At the one-shot HSE06 on r2SCAN+rVV10 orbitals and geometries level, a free-standing 4-cation-layer (0001) slab of hexagonal P-3m1 La₂O₃ (indexed on a 3.9 × 3.9 × 6.1 Å cell, 2×2 cell, with 5 HF taken up on each face per 53 Å² cell) (remark: not checked against measurements; the film left that phase as it relaxed, and what it became depends on the search; the phase may yet survive in DFT) shows a surface excess energy per unit area relative to the parent crystal and gaseous HF at 0 K, averaged over both sides of -2.104 J m-2, an energy relative to bulk hexagonal (P-3m1) phase and free HF at 0 K of -877.2 meV per cation and an adsorption energy per HF relative to the bare film (negative if favorable) of -1.885 eV. According to one-shot HSE06 on r2SCAN+rVV10 orbitals and geometries, a free-standing (001) slab of antipolar orthorhombic (Pbca) ZrO₂ with 2 cation layers (indexed on a 10.1 × 5.3 × 5.1 Å cell, bare) (remark: not checked against measurements; the film left that phase as it relaxed, and what it became depends on the search) has a slab energy in excess of the bulk crystal divided by the total area of both surfaces of 1.019 J m-2 and a ΔE_tot w.r.t. the bulk P21/c phase of 897.1 meV per cation. According to r2SCAN on r2SCAN+rVV10 geometries, a free-standing (0001) film of 6 cation layers cut from wurtzite (P63mc) ZnO (2×2 cell, with 3 × (Cl⁻ added on the positive face and H⁺ added on the negative face) per 36 Å² cell) (remark: not checked against measurements; unsure, as the film's gap is nearly or fully closed in r2SCAN+rVV10; includes the effect of the field from its faces' net charge) has a surface excess energy per unit area relative to the parent crystal and gaseous HCl at 0 K, averaged over both sides of 0.408 J m-2 and an energy relative to bulk wurtzite (P63mc) and isolated HCl at 0 K of 76.7 meV per cation. At the PBEsol on r2SCAN+rVV10 geometries level, a free-standing (111) film of 8 cation layers cut from polar orthorhombic (Pca21) Hf0.5Zr0.5O2 (polar axis c, Hf and Zr in alternate planes, with 4 × (O replaced by 2 F) on each face per 45 Å² cell) (remark: not checked against measurements; includes the effect of the field from its faces' net charge) shows an area-normalized excess energy ΔE/2A (average of both faces, relative to the crystal and free HF and H₂O at 0 K) of -0.751 J m-2 and an E − E_ref (ref.: bulk monoclinic P21/c with isolated HF and H₂O at 0 K) of -77.7 meV per cation. According to LDA on r2SCAN+rVV10 geometries, a free-standing (111) slab of cubic (Fm-3m) HfO₂ with 5 cation layers (with 2 × (O replaced by 2 F) on each face per 44 Å² cell) (remark: not checked against measurements; the film left that phase as it relaxed, and what it became depends on the search) has an area-normalized excess energy ΔE/2A (average of both faces, relative to the crystal and free HF and H₂O at 0 K) of -0.361 J m-2, an E − E_ref (ref.: bulk monoclinic P21/c with isolated HF and H₂O at 0 K) of 66.7 meV per cation and an abs. face-to-face vacuum-level offset of 0.00 eV.